Computed values

Q: What does r²SCAN with HSE06 band edges give for interstitial Fe in BN (F-43m) (remark: a lower state may be missing; less sure for a partly filled d or f shell; the host's gap may be too narrow)?
A: The E(2+/+) - E_VBM is 2.64 eV, the E_CBM - E(2+/+) is 3.15 eV, the E(+/0) - E_VBM is 3.71 eV, the E_CBM - E(+/0) is 2.08 eV, the E(0/−) - E_VBM is 4.65 eV and the E_CBM - E(0/−) is 1.14 eV.

Q: What does DD-r²SCAN give for antisite silicon on the nitrogen sublattice in beta-silicon nitride (lowest-energy structure taken separately for each charge) (remark: not checked against measurements)?
A: The E(2+/+) - E_VBM is 0.76 eV, the pressure coefficient of ε(+2/+1) − EV is 5 meV/GPa and the linear pressure coefficient of E_CBM − ε(+2/+1) is 9 meV/GPa.

Task: estimate the G₀W₀@r²SCAN + r²SCAN relaxation energies result for a substitutional iodine impurity at the carbon site in 3C-silicon carbide (No. 216) (remark: an unsure finite-size correction; not converged with the cell's size; not checked against measurements).
Answer: E(3+/2+) - E_VBM 1.43 eV and E(2+/+) - E_VBM 1.80 eV

Task: estimate the r²SCAN with HSE06 band edges result for interstitial P in wurtzite GaN (P63mc) (remark: a lower state may be missing; the guest may have taken a host atom's site; an unsure finite-size correction; the host's gap may be too narrow).
Answer: E(5+/3+) - E_VBM 1.13 eV and E_CBM - E(5+/3+) 2.08 eV

Q: What does rev-vdW-DF2 give for isolated hafnium adatom on an unsupported 2H-WSe2 monolayer (remark: such values missed their lab check)?
A: The E(2+/+) - E_VBM is -0.64 eV, the E_CBM - E(2+/+) is 2.24 eV and the defect level ε(+2/+1) with respect to the vacuum level is -5.96 eV.

Q: What does HSE06 give for interstitial P in HfO2 (Pca21) (remark: a lower state may be missing; an unsure finite-size correction; the host's gap may be too narrow; this method missed its lab check)?
A: The E(5+/3+) - E_VBM is 2.53 eV and the E_CBM - E(5+/3+) is 3.54 eV.

Task: estimate the DD-r²SCAN result for a substitutional oxygen impurity at the fluorine site in CaF2 (calcium fluoride) (No. 225) (lowest-energy structure taken separately for each charge) (remark: a doubtful state; not checked against measurements).
Answer: E(+/0) - E_VBM 3.92 eV, pressure coefficient of ε(+1/0) − EV -28 meV/GPa and linear pressure coefficient of E_CBM − ε(+1/0) 99 meV/GPa

Task: estimate the dielectric-dependent range-separated hybrid r²SCAN result for vanadium on Mo's site beside a vacancy of S in free-standing monolayer 2H-MoS2 (remark: such values missed their lab check).
Answer: E(−/2−) - E_VBM 2.95 eV, E_CBM - E(−/2−) -0.20 eV and defect level ε(-1/-2) with respect to the vacuum level -3.71 eV

Q: What does dielectric-dependent range-separated hybrid r²SCAN give for Br on P's site in free-standing monolayer phosphorene (remark: such values missed their lab check)?
A: The E(0/−) - E_VBM is 1.87 eV, the E_CBM - E(0/−) is 0.28 eV and the defect level ε(0/-1) with respect to the vacuum level is -3.89 eV.

Q: What does HSE06 give for Be on Ga's site in beta-Ga2O3 (C2/m) (on the 4i site with 4 O neighbours at a mean 1.85 Å) (remark: a charge may not be stable; the host's gap may be too narrow; not checked against measurements)?
A: The E(3+/2+) - E_VBM is 0.16 eV and the E_CBM - E(3+/2+) is 4.06 eV.

Q: What does DD-r²SCAN give for the complex formed by substitutional gold and the hydrogen interstitial in Si (silicon) (μ_tot(q = 0) = 2 μB, μ_tot(q = -1) = 1 μB) (remark: the spin is unsure)?
A: The E(0/−) - E_VBM is 0.63 eV and the E_CBM - E(0/−) is 0.52 eV.

Task: estimate the HSE06 result for P on Si's site next to a vacancy of O in HfSiO4 (I41/amd) (in its lowest form at each charge) (remark: not checked against measurements).
Answer: E(+/−) - E_VBM 5.76 eV, pressure coefficient of ε(+1/-1) − EV 17 meV/GPa and linear pressure coefficient of E_CBM − ε(+1/-1) 8 meV/GPa

Task: estimate the r2SCAN result for a substitutional vanadium impurity at the gallium site in InGaZnO4 (IGZO) (No. 10) (cation-ordered structure, total magnetic moment 1 μB for q = +1 and 2 μB for q = 0) (remark: one charge would lose its carrier to a band; this method missed its lab check).
Answer: E(+/0) - E_VBM 1.92 eV and E_CBM - E(+/0) -0.13 eV

Q: What does PBEsol on r²SCAN geometries give for an additional Rh atom in F-doped silica glass (SiOF) with 7% F (ground-state site in each structural model, averaged over models) (remark: not checked against measurements; the glass is a bond-switching model)?
A: The E(2+/+) - E_VBM is 0.95 eV, the E(+/0) - E_VBM is 2.74 eV and the E(0/−) - E_VBM is 3.90 eV.

Task: estimate the r²SCAN+rVV10 result for hafnium atom replacing molybdenum next to a missing selenium atom in a free-standing 2H-MoSe2 monolayer (remark: such values missed their lab check).
Answer: E(−/2−) - E_VBM 1.41 eV, E_CBM - E(−/2−) 0.16 eV and defect level ε(-1/-2) with respect to the vacuum level -4.17 eV

Q: What does G₀W₀@r²SCAN + r²SCAN relaxation energies give for a substitutional phosphorus impurity at the oxygen site in polar orthorhombic zirconium dioxide (4a site, nearest neighbours 3 Zr + 1 O, d_avg = 2.23 Å) (remark: the host's gap may be too narrow; not converged with the cell's size; not checked against measurements)?
A: The E(3+/+) - E_VBM is 2.89 eV and the E(+/−) - E_VBM is 3.28 eV.